Crystal  Space group  Case  Functional  Remark  Result
wurtzite AlN  -  C replacing N (C_N), q = -1, defect density 1×10²⁰ cm⁻³, without phonon-carrier scattering  PBEsol (partly with r²SCAN force constants) + T-matrix and Boltzmann transport  the same calculation in r2SCAN missed its lab check on dopants that give free carriers; the defect's scattering is probably a little low; the change in the bonds probably reaches beyond the atoms calculated  lattice thermal conductivity perpendicular to the c axis at 300 K 280 W/(m·K); κph(300 K) along c 252 W/(m·K)
Ag  Fm-3m, no. 225  exchange of a solute Cr atom with a neighboring Ag vacancy, 2.9 Å hop along (0, 0.5, 0.5) in fractional coordinates  RPBE + a wind-force scattering model  the same calculation in r2SCAN missed its lab check  electromigration wind-force coefficient K, Z*_wind × ρ, with j parallel to the jump vector (negative = force in the direction of electron flow) -113 micro-ohm cm
non-crystalline In–Ga–Zn oxide with [In]:[Ga]:[Zn] = 3:1:2  -  In atom (bonded to 6 O; 3.46 Å from the defect) at an O vacancy holding one H (charge -1; as H on metal; the missing O was bonded to 3 In and 1 Zn; nearest metals Zn at 1.7 Å, In at 2.1 Å, In at 2.4 Å, In at 2.5 Å and In at 3.5 Å)  HSE06 on r²SCAN geometries  such values missed their lab check, which had only other elements; a learned potential made the glass; it may ionize in a larger cell; metals trap two of the electrons, and in HSE06 such forms are almost never as stable as charge +1  ¹¹⁵In quadrupole coupling C_Q (eQV_zz/h) 258 MHz
H-saturated Si(100)-2×1 (two H per dimer, one on each Si)  -  band of the antisymmetric C-H stretch of CH3 bonded to N (the lower in wavenumber of 2 such; 5 modes per cell) at the reacting site after the step Si-H* + HfCp(NMe2)3 → Si-Hf(C5H5)(NMe2)2* + HNMe2, computational cell 1.2 nm² in area  GGA-PBEsol  not checked against measurements; the product may have lower forms; rough, from few k-points  IR intensity per cell summed over both in-plane directions 210 km/mol
hydroxylated m-ZrO₂(-111) at a bridging OH coverage of 4.5 nm⁻²  -  S atom (in C6H5S; bonded to C, and to Zr of the surface; accepting an H bond from O) of reacted PhSH (split into C6H5S (on Zr) and H (on O)), adsorbate coverage of 0.75 per nm²  HSE06 ΔSCF on r²SCAN+rVV10 geometries  its lab check passed, but had no case like this; other products may be lower  S 2p3/2 core-electron binding energy (CEBE) from the adsorbate-free substrate's vacuum level on a scale anchored to one measured line 166.10 eV
gaseous SbH2Ph⁺  -  doublet, cation of: dihydrido(phenyl)antimony  ωB97X-D3(BJ)  -  distance from central Sb to ligand H 1.678 angstrom; distance from central Sb to ligand C 2.052 angstrom; C–Sb–H angle 109 °; angle between two Sb–H bonds 107 °
reaction GaH(NH₂)₂(g) + e⁻ → GaH(NH₂)⁺(g) + NH₂⁻(g) + e⁻  -  -  PBE0-D3(BJ)//ωB97X-D3(BJ)  not checked against measurements  thermodynamic energy threshold E_thr at 0 K 10.02 eV
unimolecular decomposition of the isolated, weakly bound InH(OH₂)⁻ complex to InH⁻ and H₂O  -  -  ωB97M-V//ωB97X-D3(BJ)  not checked against measurements  reaction energy for dissociation at 0 K 0.41 eV
Au  Fm-3m, no. 225  Cr_Au at the (111) CTB  r²SCAN  this method missed its lab check  Δγ per 1% of sites (dilute random solution estimate) 0.7 mJ/m²
non-crystalline In-Zn oxide of metal composition In:Zn = 5:1  -  O atom (bonded to 2 In and 2 Zn; 3.79 Å from the defect) at an O vacancy (charge 0; the missing O was bonded to 3 In and 1 Zn; nearest metals In at 1.8 Å, Zn at 2.4 Å, In at 2.6 Å, In at 2.7 Å and In at 3.0 Å)  r²SCAN  such values missed their lab check; a learned potential made the glass; it may ionize in a larger cell  ¹⁷O quadrupolar coupling constant C_Q -3.01 MHz; electric-field-gradient (EFG) asymmetry η 0.72
RuAl(110) + 12.0 O/nm² (adsorbed on the bare surface)  -  removal of one surface atom as AlO(g), periodic surface cell, 1.00 nm² in area  r²SCAN+rVV10  not checked against measurements; a rebuilt layer, which a real surface needn't reach; an upper bound; r2SCAN+rVV10's magnetism here may be an artefact; this coverage is unstable against its neighbours, or a lower structure was missed  removal energy at the easiest site found, with any ligands taken from the surface 8.49 eV
non-crystalline In–Ga–Zn oxide with [In]:[Ga]:[Zn] = 4:1:1  -  O atom (bonded to 3 In and 1 Zn; 3.87 Å from the defect) at an O vacancy holding two H (charge +2; as one H on metal and a hydroxyl; the missing O was bonded to 3 In and 1 Ga; nearest metals In at 2.2 Å, In at 2.2 Å, In at 2.3 Å, Ga at 2.4 Å and In at 3.1 Å)  HSE06 on r²SCAN geometries  such values missed their lab check; a learned potential made the glass  ¹⁷O quadrupolar coupling constant C_Q 1.54 MHz